Task: estimate the r2SCAN result for the (110) surface of B2 TiRh (Pm-3m) (ending in TiRh over TiRh).
Answer: tensile surface stress averaged over directions 3.4 N/m

Task: estimate the r2SCAN result for the (010) surface of HfZr3N (Pmn21) (ending in HfZr over 2 Zr).
Answer: tensile surface stress averaged over directions 0.8 N/m

Q: What does r2SCAN+rVV10 give for the (10-1) surface of Ba2GaGeN (P21/m) (ending in Ge over Ba)?
A: The tensile surface stress averaged over directions is 0.0 N/m.

Q: What does r2SCAN give for the (113) face of Ba2SrB18 (P4/mmm) (top layer 9 B, then Ba2Sr)?
A: The tensile surface stress averaged over directions is 0.6 N/m.

Q: What does r2SCAN+U give for the (10-1) face of La2NiScO6 (P2_1/c) (top layer O, then O and O)?
A: The tensile surface stress averaged over directions is 2.8 N/m.

Q: What does r2SCAN give for the (112) face of Sr5InGe2 (I4/mcm) (top layer half a layer of Sr, then Sr)?
A: The tensile surface stress averaged over directions is 0.4 N/m.

Q: What does r2SCAN give for the (10-10) surface of Cr2P (P-62m) (ending in Cr over P)?
A: The tensile surface stress averaged over directions is 0.4 N/m.

Q: What does r2SCAN give for the (100) face of cubic Laves phase CaPt2 (top layer half a layer of Ca, then 2 Pt)?
A: The tensile surface stress averaged over directions is 1.5 N/m.

Task: estimate the r2SCAN result for the (101) surface of Ta2NbC3 (Immm) (ending in TaC over NbC).
Answer: tensile surface stress averaged over directions 0.9 N/m

Task: estimate the r2SCAN+rVV10 result for the (111) surface of Rb2SbBr6 (Fm-3m) (ending in RbBr3 over Sb).
Answer: tensile surface stress averaged over directions 0.1 N/m

Q: What does r2SCAN+U give for the (10-1) face of KMnF4·H2O (C2/c) (top layer H, then HO)?
A: The tensile surface stress averaged over directions is 0.2 N/m.

Q: What does r2SCAN give for the (011) face of Fe2CoAl (Immm) (top layer half a layer of Al, then Fe)?
A: The tensile surface stress averaged over directions is 2.4 N/m.

Task: estimate the r2SCAN+rVV10 result for the (010) surface of In3SbTe2 (Immm) (ending in In3SbTe2 over In3SbTe2).
Answer: tensile surface stress averaged over directions 1.0 N/m

Q: What does r2SCAN give for the (001) face of Ca5Pt4Au (P4/mmm) (top layer half a layer of Au, then Ca)?
A: The tensile surface stress averaged over directions is 0.1 N/m.

Task: estimate the r2SCAN result for the (101) face of CaRh2P2 (I4/mmm) (top layer P, then Rh).
Answer: tensile surface stress averaged over directions -0.3 N/m

Q: What does r2SCAN give for the (101) face of PrCoSb2 (P4/nmm) (top layer Sb, then CoSb)?
A: The tensile surface stress averaged over directions is 0.8 N/m.

Task: estimate the r2SCAN result for the (011) surface of NbPt2 (Immm) (ending in Pt over Nb).
Answer: tensile surface stress averaged over directions 3.4 N/m

Task: estimate the r2SCAN+rVV10 result for the (101) face of In4Se3S2 (C2/m) (top layer In4Se3S2, then In4Se3S2).
Answer: tensile surface stress averaged over directions 0.9 N/m

Q: What does r2SCAN give for the (100) face of Cr3Rh (Pm-3n) (top layer half a layer of Cr, then Cr2Rh)?
A: The tensile surface stress averaged over directions is -0.2 N/m.

Q: What does r2SCAN give for the (0001) face of RbScCr2O8 (P-3m1) (top layer half a layer of Rb, then O)?
A: The tensile surface stress averaged over directions is -0.1 N/m.

Task: estimate the r2SCAN result for the (110) face of TbCr4Al8 (I4/mmm) (top layer half a layer of Cr, then 2 Al).
Answer: tensile surface stress averaged over directions 1.3 N/m

Q: What does r2SCAN give for the (10-1) face of FeRuO4 (P2_1/c) (top layer 2 O, then FeRu)?
A: The tensile surface stress averaged over directions is 1.2 N/m.

Q: What does r2SCAN give for the (100) surface of Sr2LaCu2GaO7 (Ima2) (ending in half a plane of La over 2 O) (remark: The ionisation energy lies outside the usual range, so it may be wrong)?
A: The tensile surface stress averaged over directions is 0.2 N/m.

Task: estimate the r2SCAN result for the (111) face of full-Heusler YPd2Bi (top layer half a layer of Bi, then Pd).
Answer: tensile surface stress averaged over directions 1.5 N/m